{"formula": "one CO molecule on free-standing monolayer h-BN with a ten-atom hole (two fused rings) whose 8 rim atoms each carry one H", "case": "the relaxed defect's two sides differ, and one is called the upper, at the transition state for passing through", "xc": "r²SCAN+rVV10", "wavenumber of the guest's highest vibration in the harmonic approximation (sheet immobilised) [cm⁻¹]": 2173, "guest harmonic frequency ω (mode 2 in descending order, sheet held rigid) [cm⁻¹]": 149, "harmonic frequency of the adsorbate's 3rd highest mode (substrate held fixed) [cm⁻¹]": 121}